| compound | system | functional | shortest Mn-C distance (center to ligand) [Å] | longest Mn-C distance (center to ligand) [Å] | Mn-N distance [Å] | C-Mn-C angle [degrees] | C-Mn-Cp angle [degrees] | smallest C-Mn-N angle [degrees] |
|---|---|---|---|---|---|---|---|---|
| gaseous MnCp(CO)2(NCMe) | name: (acetonitrile)dicarbonyl(cyclopentadienyl)manganese | ωB97X-D3(BJ) | 1.790 | 2.164 | 1.948 | 93 | 123 | 93 |